Calculated properties

Crystal  Space group  Case  Functional  Remark  Result
orthorhombic beryllium silicon nitride  -  uniaxial strain ∥ [010]: -1.6%  PBEsol  -  calculated Eg (direct) 5.069 eV
C50H56F4N4O2  P-1  -  HSE06+D3(BJ)  doubtful: the cell isn't fully relaxed  electron band mass 1.95 m_e
Cs2LiVI6  P-3m1  +3% uniaxial strain along [0001]  PBEsol  -  density of electronic states g(E) within roughly 0.2 eV on either side of the Fermi level 0.677 states/eV per atom; electron spin polarization in an energy window around EF 100 %; largest local magnetic moment (spin contribution) 1.871 μB; strain energy 2.276 meV atom⁻¹; stress along the uniaxial loading direction (positive for tension) 0.601 GPa
F1 I1 Pb1  -  2D sheet  PBEsol  -  E_vac − E_VBM 6.53 eV
ordered Cs₀.₂₅Rb₀.₂₅K₀.₅SrBi  No. 107  (001) in-plane biaxial strain of -1.6%  HSE06  -  electron band mass 0.17 m_e
F2 Li2 S1 Sr2 Te1  No. 99  -  r2SCAN+rVV10  -  harmonic mean of the directional hole effective masses 0.714 m_e; median optical transition energy 6.681 eV
Mo3VSe3Te5  P3m1  -  BEEF-vdW  -  density of electronic states g(E) within roughly 0.4 eV on either side of the Fermi level 0.167 states/eV per atom; electron spin polarization in an energy window around EF -23.42 %; largest local magnetic moment (spin contribution) 0.904 μB
Mn5ZnGa4  P4/mmm  +0.8% biaxial strain in the (001) plane  SevenNet-0 (machine-learned potential)  -  strain energy 0.543 meV atom⁻¹; average in-plane stress (tensile positive) 0.809 GPa
Nb2 Pd1 S6  No. 12  uniaxial strain ∥ [010]: +1%  rVV10  -  density of electronic states g(E) within roughly 0.2 eV on either side of the Fermi level 0.157 states/eV per atom; strain energy 0.896 meV atom⁻¹; stress along the uniaxial loading direction (positive for tension) 1.487 GPa
Ta2Re2STe7  P3m1  -  r2SCAN+rVV10  -  density of electronic states g(E) within roughly 0.4 eV on either side of the Fermi level 0.487 states/eV per atom; electron spin polarization in an energy window around EF 13.93 %; largest local magnetic moment (spin contribution) 0.805 μB
Fe3 Ir3 Pd1  No. 63  at 6 gigapascals  TM  -  total magnetic moment per atom 0.00 μ_B/atom
Nb2SSeTe2  P3m1  +0.5% biaxial strain in the (0001) plane  HISS+SOC  -  calculated E_gap 0.00 eV